First-principles data

[DFT (LDA)] MgCu2SiSTe3 (space group No. 8): hole mass (harmonic mean over directions) = 0.288 m_e
[vdW-DF2] Sr5CaSn2O2 (space group I4/mmm): theoretical band gap = 0.00 eV